Simulation summary

Task: estimate the hybrid DFT (HSE06) result for an Y atom occupying a Ba lattice site (Y_Ba) (site 1 of 2) in monoclinic Ba2ZnO3 [C2/c, no. 15] (1 in 8) (remark: doubtful).
Answer: M_tot per cell 0.500 Bohr magnetons and largest on-site spin moment 0.036 Bohr magnetons

Task: estimate the r2SCAN+D3(BJ)-ATM result for a W atom occupying a Mg lattice site (W_Mg) in wurtzite MgTe [P63mc, no. 186] (1 in 36).
Answer: M_tot per cell 4 Bohr magnetons and largest on-site spin moment 2.719 Bohr magnetons

Task: estimate the r2SCAN+rVV10 result for a Fe atom occupying an Ag lattice site (Fe_Ag) in tetragonal AgGaTe2 [I-42d, no. 122] (1 in 8).
Answer: M_tot per cell 3 Bohr magnetons and largest on-site spin moment 2.895 Bohr magnetons

Q: What does DFT (r2SCAN) give for a neutral Ba-site vacancy (V_Ba) (site 2 of 2) in trigonal Ba3Hf2MnO9 [P-3m1, no. 164] (30-atom cell) (remark: doubtful: the moment doesn't fit the electron count, so bands are partly filled on this k-mesh)?
A: The M_tot per cell is 6.856 Bohr magnetons and the largest on-site spin moment is 2.744 Bohr magnetons.